Simulation summary

* zinc blende AlN with Mg on 4.17% of the cation sites and Si on 4.17% of the cation sites, stress-free, one quasi-random Al44Mg2Si2N48 cell: HSE06 on r2SCAN+rVV10 geometries (remark: not checked against measurements) energy relative to the wurtzite phase 60.3 meV per formula unit
* Sm-doped m-HfO2 (P21/c), 6.25 cat% Sm, with 1.56% compensating O vacancies, stress-free, Hf30Sm2O63 SQS supercell, one configuration: DFT-HSE06 mean static permittivity (at fixed strain) 17.0, lowest principal static permittivity (at fixed strain) 14.7, middle principal static permittivity (at fixed strain) 17.4, highest principal static permittivity (at fixed strain) 19.0
* WCl5 adsorbed on α-quartz SiO2(0001) with 9.7 geminal silanols per nm², coverage 0.70 per nm², intact: rev-vdW-DF2//r2SCAN+rVV10 (remark: the same calculation in r2SCAN+rVV10 missed its lab check) adsorption energy (negative if bound) -0.77 eV
* antiparallel bilayer of GaSe-type AlTe on InSe midway between AbbA BaaB and AbbA CbbC stacking, stacking written from the bottom layer up, anion sites capitalized, lattice mismatch fully accommodated by strain: rev-vdW-DF2 (remark: not checked against measurements) electrostatic potential step (vacuum above minus below) 166.2 mV
* sinoite (disilicon dinitride oxide), Zn_Si, charge 0, spin 1, about C1 symmetry, nucleus: O with 2 Si at 1.61 to 1.64 Å, 2.66 Å from the atom with the most spin: DD-PBE0 on HSE06 geometries isotropic ¹⁷O hyperfine coupling a -5.61 MHz, axial ¹⁷O hyperfine coupling b (A∥ = a + 2b) -1.78 MHz, quadrupole coupling eQVzz/h of ¹⁷O -5.28 MHz, net spin on the atom (in its Voronoi cell) 0.018 electrons
* (10-12)[1-210] symmetric tilt grain boundary in hcp Ru, extension normal to the interface at 0 K, in-plane cell vectors frozen, 32-site bicrystal, minimum width 2.7 Å, interfaces 13 Å apart, 450 eV kinetic energy cutoff, strain relative to the solute-free bicrystal length, tensile stress positive: RPBE normal stress (at 0% strain) -0.1 GPa, normal stress (at 3% strain) 12.3 GPa, normal stress (at 6% strain) 21.5 GPa, normal stress (at 9% strain) 28.3 GPa, normal stress (at 12% strain) 32.3 GPa, normal stress (at 15% strain) 33.2 GPa
* InGaZnO4 in a low-density amorphous state at 5.53 g/cm³, O atom (neighbours Ga at 1.93 Å (which has 4 O), Ga at 1.96 Å (4 O), Ga at 1.97 Å (4 O), Ga at 2.13 Å (5 O); 2.21 Å from the defect) at an O vacancy (charge +2; the missing O was bonded to 2 Ga and 1 Zn; nearest metals Ga at 1.8 Å, Zn at 2.0 Å, Ga at 2.1 Å, Ga at 3.3 Å and Ga at 3.7 Å): DFT-r2SCAN (remark: not checked against measurements; a learned potential made the glass; without the cell's charged background, about 0.2 eV higher per unit of positive charge; with the core hole its sign may differ) initial-state O 1s binding-energy shift (relative to its element's mean in the defect-free film) 1.44 eV, initial-state O 1s binding-energy shift (relative to the same atom without the defect) 1.04 eV
* zircon-type hafnium(IV) silicate, B_Si–V_O pair, global-minimum configuration found for each charge state: HSEsol (remark: the supercell may bias an open shell's anisotropy; not checked against measurements) lowest principal value of the elastic dipole (positive if it expands the crystal) (charge 0) -12.6 eV, middle principal value of the elastic dipole (positive if it expands the crystal) (charge 0) -8.2 eV, highest principal value of the elastic dipole (positive if it expands the crystal) (charge 0) -3.9 eV
* bare Mo(110), reaction [CH3S]* + Mo(CO)6 → [CH3S]Mo(CO)5* + CO at a full inhibitor layer of methanethiol (bound by MeSH → CH3S* + ½ H2; 7.8 per nm²), 1.54 nm² cell, gas at 10 Pa: transition-state theory on r2SCAN+rVV10 (remark: not checked against measurements; from a constrained structure, not a true saddle; with estimated vibrations) Arrhenius activation energy of the reaction from the adsorbed state (250 °C) 2.10 eV, log10 of the prefactor of the reaction from the adsorbed state in s⁻¹ (250 °C) 9.0, log10 of the rate constant of the reaction from the adsorbed state in s⁻¹ (250 °C) -11.2, log10 of the reaction probability per collision (250 °C) -24.3
* the gas-phase dissociative electron attachment e⁻ + TeO2Cl → TeOCl + O⁻: PBE0-D3(BJ)//ωB97X-D3(BJ) (remark: not checked against measurements) thermochemical threshold energy at 0 K 0.94 eV
* the gas-phase ligand exchange Rh(acac)(cod) + Si2H6 → RhH(cod) + CH3C(O)CHC(CH3)OSiH2SiH3, acac: acetylacetonate, cod: 1,5-cyclooctadiene: r2SCAN-D4//ωB97X-D3(BJ) (remark: not checked against measurements; the saddle lies below the separated products) activation enthalpy at 298 K (from separated reactants, singlet path) 74.8 kJ/mol
* Ni in Fm-3m, Fe on Ni's site: RPBE (remark: this method missed its lab check) relaxation volume 0.9 Å³, slope of the formation energy with tensile biaxial strain in the (111) plane -14 meV/%, slope of the formation energy with tensile strain under uniaxial stress along [100] -3 meV/%
* Mo5Si3 in I4/mcm, off-center Cl on Mo's site, the 16k Mo site: PBEsol + defect scattering theory (remark: not checked against measurements) residual resistivity in the dilute limit (averaged over directions) 48.4 μΩ cm per at.%
* ion-pair process e⁻ + C2HF5 → [CF3]⁻ + [CHF2]⁺ + e⁻ (gas phase), parent molecule: pentafluoroethane: ωB97M-V//ωB97X-D3(BJ) (remark: not checked against measurements) thermochemical threshold energy at 0 K 10.89 eV
* phosphorus-doped oxide (PSG) with 1 P per 8 Si (Si32P4O74 cell), reaction Si-O + NH3 → Si-NH2 + H-O of one molecule with one Si-O bond, one representative site, d(Si–O) = 1.62 Å, ∠Si–O–Si = 131°, attacked Si bound to 4 O, leaving O to 2 Si: rev-vdW-DF2 on r2SCAN+rVV10 geometries (remark: not checked against measurements; the glass is a bond-switching model) energy of the molecule beside the bond before it reacts (relative to the free gas and the empty glass) -0.13 eV
* surface step CH3CH2OH* + Cl* → CH3CH2O* + HCl* on the (111) face of iridium: r2SCAN+rVV10//rev-vdW-DF2 (remark: not checked against measurements) reaction energy (each species adsorbed separately) 1.38 eV
* polar Pca2₁ phase of Hf0.5Zr0.5O2 with 3.12 cat.% Sr and compensating vacancies on 1.56% of O sites, (111) growth plane, 0% biaxial strain, disorder represented by a single quasi-random Zr16Hf15SrO63 supercell: r2SCAN+rVV10 (remark: not checked against measurements) mean static permittivity (at fixed strain) 23.1, static permittivity normal to the film (at fixed strain) 23.4, mean optical permittivity 4.84, static permittivity along the long axis a (at fixed strain) 20.3, static permittivity along b (at fixed strain) 24.4, static permittivity along the polar axis c (at fixed strain) 24.8
* parallel bilayer of H-MoTe2 in AbA AbA stacking, compressive normal stress of 8 GPa across the layers, letters run bottom to top, capital letters denote anions: r2SCAN+rVV10 (remark: not checked against measurements) energy (enthalpy) relative to AbA BcB stacking 443.18 meV per unit cell, interlayer spacing between the facing atomic planes 3.588 Å
* [Co(NO3)(OH)(H2O)4] species in an aqueous medium, octahedral, quartet, ligand bound by 1 O; ligand, in any protonation state: nitrate: ωB97M-V/SMD//B3LYP-D4 with no outer waters HOMO energy -9.490 eV, LUMO energy (may be a diffuse state) 0.561 eV, continuum solvation energy -212.5 kJ/mol, dipole moment 17.41 D
* the reaction Al(C2H5)2I* → Al(C2H5)I* + C2H5* on Al-terminated Al3Ta(110): RPBE//rev-vdW-DF2 (remark: no saddle was found on the path) energy of the proposed path's top above the adsorbed reactant 0.08 eV, energy of the proposed path's top relative to the gas-phase reactant -0.50 eV
* gas-phase reaction LaCl3(SMe2) → LaCl3 + Me2S: a collision-limit estimate on ωB97M(2)//PBE0-D3(BJ) (remark: not checked against measurements) log10 of an upper bound on the high-pressure rate constant in s⁻¹ (200 °C) 6.6, log10 of an upper bound on the high-pressure rate constant in s⁻¹ (300 °C) 8.6, log10 of an upper bound on the high-pressure rate constant in s⁻¹ (400 °C) 10.1
* tetragonal P42/nmc ZrO2 co-doped with Al on 3.12% of cation sites and F on 1.56% of anion sites, stress-free, Zr31AlO63F SQS supercell, one configuration: DFT-PBEsol (remark: not checked against measurements) shortest edge of the pseudocubic cell 5.065 Å, middle edge of the pseudocubic cell 5.065 Å, longest edge of the pseudocubic cell 5.177 Å
* ordered Hf0.5Zr0.5O2 in Pc, No. 7, Au_Hf, atomically ordered alloy, global-minimum geometry for each charge state q: DD-r2SCAN (remark: not checked against measurements) relaxation volume (charge -1, Fermi level at the valence band top) 0.8 Å³, relaxation volume (charge -1, Fermi level at the conduction band bottom) -1.3 Å³, slope of the formation energy with tensile biaxial strain in the (001) plane (charge -1, Fermi level at the valence band top) 62 meV/%, slope of the formation energy with tensile strain under uniaxial stress along [100] (charge -1, Fermi level at the valence band top) -1 meV/%
* splitting of surface-bound Ta(HF)(NH)F3 into surface-bound Ta(NH)F3 and HF on the nitrogen-terminated (10-11) face of the epsilon phase of TaN: harmonic transition-state theory on r2SCAN+rVV10//rev-vdW-DF2 (remark: the same calculation in rev-vdW-DF2 missed its lab check on barriers; a reactant or product has no intact minimum) log10 of the forward rate constant in s⁻¹ (200 °C) 5.6, log10 of the forward rate constant in s⁻¹ (300 °C) 6.9, log10 of the forward rate constant in s⁻¹ (400 °C) 7.8